## ordered Mg0.5Zn0.5Br2 [P2/m], two-dimensional (2D) nanosheet, 1L nanosheet
PBE+D4 results
ionization energy: 7.09 eV